compound & space group & system & functional & result \\
\hline
monoclinic Cu$_3$AsSe$_2$S$_2$ & No. 5 & - & r²SCANh & calculated band gap E$_g$ 0.44 eV \\
hexagonal Zn$_3$Co & No. 194 & - & r²SCAN with spin-orbit coupling in second variation & orbital contribution μ$_L$ to the moment of the most magnetic atom in r²SCAN 0.077 μ_B \\
Heusler AlHfPd$_2$ & - & - & the RPA on the bulk modulus (on r²SCAN's orbitals) & B$_0$ (RPA) 168 GPa \\
monoclinic V$_2$Mg$_2$CuO$_8$ & No. 14 & - & r²SCAN+U & V/N 11.1 Å³/atom \\
ZrTaSb & I4/mmm & - & HSE06 with spin-orbit coupling & HSE06 energy gap without minus with spin-orbit interaction 0.00 eV \\
rhombohedral Cd$_3$Sm$_4$ & No. 148 & - & DFT (r2SCAN) & tensile strain at maximum stress 12 %; c-axis ideal tensile strength σ$_{ideal}$ 3.69 GPa \\
tetragonal CrFeTeO$_6$ & No. 102 & - & r²SCAN+U & calculated min. direct gap 1.67 eV \\
orthorhombic ScSbTe$_3$ & No. 62 & - & G₀W₀@r²SCAN (with r²SCAN's spin-orbit coupling added) & smallest direct bandgap in single-shot GW (G₀W₀) with spin–orbit effects 1.14 eV; calculated direct QP gap minus fundamental QP gap (G_0W_0, SOC included) 0.03 eV \\
PbZr$_2$C MAX phase & - & - & DFT (PBEsol) & magnetic moment per atom 0.00 μB/atom \\
antifluorite Rb$_2$O & - & (2 1 1) face & DFT (r2SCAN) & γ$_{surf}$ 0.30 J/m² \\
orthorhombic BaGe$_2$ & No. 62 & - & G₀W₀@r²SCAN (with r²SCAN's spin-orbit coupling added) & smallest direct bandgap in single-shot GW (G₀W₀) with spin–orbit effects 1.23 eV; calculated direct QP gap minus fundamental QP gap (G_0W_0, SOC included) 0.12 eV \\
monoclinic Zn$_2$As$_2$O$_7$ & No. 12 & - & AFQMC on cohesion (against r²SCAN) & AFQMC correction to E$_{coh}$ 0.03 eV atom⁻¹ \\
NiAs-type ScTe & No. 194 & - & DFT (r2SCAN) & negative of the reaction energy for H$_2$ uptake 1.93 eV per molecule; relative mass taken up as H$_2$ in the first step 0.15 % \\
orthorhombic ordered CuTe$_{0.75}$S$_{0.25}$ & No. 25 & - & r²SCAN+rVV10 & magnetic moment per atom 0.00 μB/atom \\
Sr2GeN2 & Cmce & (100) surface & r²SCAN+rVV10 & IP 2.88 eV \\
orthorhombic Cr$_2$PdO$_6$ & No. 58 & - & r²SCAN+U & V/N 10.3 Å³/atom \\